PtGeTe (P213), neutral Ge interstitial, 24-atom cell, from the pure elements | MACE-MPA-0+D3(BJ) (machine-learned potential) | formation energy: 2.41 eV
Al₄AsGaP₄ (Imm2) | GGA-PBEsol | bulk modulus: 83 GPa
BaNi₄SrZn₆ (Amm2) | r²SCAN | density: 6.782 g/cm³ | mean distance to the nearest neighbour: 2.566 Å | lattice constant a: 5.146 Å | lattice constant b: 10.24 Å | lattice constant c: 7.916 Å | mean distance from Sr to its 21 nearest neighbours: 3.462 Å
FO₃SeY (010) surface (P2₁/m), 3.5 Å thick | HSE | theoretical band gap: 4.96 eV
AlBaCaPt (R3m) | r²SCAN | density of states within about 0.4 eV of the Fermi level: 0.869 states/eV per atom
Ca2BN2F (Pnma) | OFR2 | theoretical smallest direct gap: 2.966 eV
O₃Sr₂Zn (C2/c) | rigid-ion Morse (force field) | volume: 15.3 Å³ per atom
AsS₅Zr₄ (C2/m) | SevenNet-0 (machine-learned potential) | bulk modulus: 53 GPa
6R-TaSe2 (R3m), Co substituting for Ta (site 2 of 2), 1 in 8 | r²SCAN+rVV10 | density of states within about 0.4 eV of the Fermi level: 0.359 states/eV per atom
O₄Sn₃ (P2₁/c), Mo dopant on a Sn site (3-fold site), 1/12 substitution | r²SCAN | theoretical gap between filled and empty levels: 0.000 eV
Be17Hf2 (R-3m), neutral Hf vacancy, 38-atom cell, Be-rich | GGA-PBEsol | formation energy: 2.58 eV
BeSTe₂Zn₂ (101̄0) surface (P6₃mc), 10.4 Å thick | SOGGA | ionization energy: 4.92 eV